Computed values

AcMgCdAl2 (I-4m2) / r2SCAN / volumetric mass density 5.62 g cm⁻³ / ΔE vs. competing phases -8 meV/atom / cohesive energy 3.05 eV/atom / density of states at the Fermi energy 0.29 per eV per atom
CuAl3Se (R-3m) / r2SCAN / volumetric mass density 3.81 g cm⁻³ / cohesive energy 3.79 eV/atom / density of states at the Fermi energy 0.194 per eV per atom
YNi4P2 (P4_2/mnm) / r2SCAN / volumetric mass density 7.19 g cm⁻³ / ΔE vs. competing phases 9 meV/atom / cohesive energy 5.06 eV/atom / density of states at the Fermi energy 0.70 per eV per atom
monocalcium aluminate (P2_1/m) / r2SCAN / volumetric mass density 3.64 g cm⁻³ / ΔE vs. competing phases -13 meV/atom / cohesive energy 6.27 eV/atom; vs observed: CaAl2O4 (P21/c): density = 2.98 g/cm³